Simulation summary

Compound  Symmetry  Case  Method  Result  measured
BiCrGeO5  P2_12_12_1, No. 19  -  r2SCAN+U+rVV10  calculated Eg^dir 2.43 eV  -
KBaLaTi2ReO9  P3m1  -  HSE  calculated Eg^dir 1.57 eV; ρ_calc 6.69 g/cm³; energy above the lowest-energy combination of other phases 54 meV atom⁻¹  -
Cu2Se  P-1, No. 2  treated as non-magnetic  r2SCAN+rVV10  calculated Eg^dir 0.22 eV  Cu2Se (fluorite, Fm-3m): band gap = 1.2 eV (300 K, direct, uncertain)
Ni(SH)Br  Pmn2_1, No. 31  -  HSE  calculated Eg^dir 2.75 eV  -
BiAl3Te6  P-1  -  r2SCAN+rVV10  calculated Eg^dir 1.35 eV  -
Fe2VO5  P4_122, No. 91  -  r2SCAN+U  calculated Eg^dir 0.95 eV  -
Mg2GaSbN4  Pmn2_1, No. 31  -  HSE  calculated Eg^dir 2.64 eV; calculated energy gap including spin-orbit interaction 2.64 eV  -
Ag3Cl2F  I4/mmm, No. 139  -  HSE  calculated Eg^dir 3.75 eV; calculated energy gap including spin-orbit interaction 2.07 eV  -
MgMn4Te5  I4/mmm, No. 139  -  HSE  calculated Eg^dir 1.10 eV; calculated energy gap including spin-orbit interaction 0.68 eV  -
CaMnHf2Se6  C2  -  r²SCAN  calculated Eg^dir 1.12 eV  -
gamma-CuBr  F-43m  -  r²SCAN  calculated Eg^dir 0.90 eV  band gap = 2.94 eV (cubic, 293 K)
AgInF4  R-3m, No. 166  -  HSE  calculated Eg^dir 2.82 eV; calculated energy gap including spin-orbit interaction 2.69 eV  -